## MgZnSeS [P1, #1]
DFT-LDA results
formation energy: -1.0 eV/atom

## AuSbSe2 [R-3m, #166]
DFT (r2SCAN) results
formation energy: -0.1 eV/atom

## Ag2B2SSe3 [C2, #5]
DFT (r2SCAN) results
formation energy: -0.2 eV/atom

## Ti2MoNi [P4/mmm]
DFT (r2SCAN) results
formation energy: -0.3 eV/atom

## Sc2CuAl3 [P-6m2]
SG4 results
formation energy: -0.4 eV/atom

## Lu2Sc2S4BrCl3 [Fmm2, #42]
rVV10 results
formation energy: -2.2 eV/atom

## nickel aluminum antimonide (NiAlSb) [F-43m, #216]
optPBE-vdW results
formation energy: -0.3 eV/atom

## barium strontium magnesium oxide (BaSr2MgO) [P4/mmm, #123]
DFT (PBEsol) results
formation energy: -1.1 eV/atom

## CaSiP2O8 [C2/m, #12]
DFT (PBEsol) results
formation energy: -2.7 eV/atom

## intermetallic ScPd2Zn3 [P4mm, #99]
hybrid DFT (HSE06) results
formation energy: -0.6 eV/atom

## Cu2MgI4 [I-42m]
MACE-MPA-0 (machine-learned potential) results
formation energy: -0.7 eV/atom

## Sr4PbTe5 [I4/mmm]
optB86b-vdW results
remark: doubtful: it includes the strain energy of another functional's geometry
formation energy: -1.5 eV/atom

## InGa3Al2Sb6 [C222]
DFT (r2SCAN) results
formation energy: -0.2 eV/atom

## Au2CdGeS3Se [Cm, #8]
DFT (PBEsol) results
formation energy: -0.2 eV/atom

## intermetallic TiIrMgAl [F-43m, #216]
DFT (r2SCAN) results
formation energy: -0.7 eV/atom

## zinc copper phosphide (ZnCuP) [P-62m, #189]
TM results
remark: doubtful: it includes the strain energy of another functional's geometry
formation energy: 0.0 eV/atom